Calculated properties

| Crystal | Symmetry | Case | Theory | Remark | Result |
|---|---|---|---|---|---|
| PbSn | R3̄m, #166 | - | LDA+SOC | - | DOS near EF (about ±0.2 eV) 0.150 states/eV per atom |
| AgNi₇ | P4/mmm, #123 | at the lattice parameters of AgCu₇ | DFT-r2SCAN | without LO-TO splitting | highest phonon wavenumber at q = 0 (without LO–TO splitting) 255 cm^-1 |